First-principles data

cubic FeCaSrH6 (F-43m, No. 216) by PBEsol (remark: without LO-TO splitting) -> highest Γ-point phonon frequency 1699 1/cm
monoclinic GaK6BAs4 (C2, No. 5) by HSE06 -> volumetric mass density 2.430 g/cc, mean distance to the closest neighbouring atom 2.668 Å, unit-cell parameter a 10.97 Å, b 9.360 Å, c lattice constant 8.656 Å, lattice parameter β (conventional cell) 109.0 degrees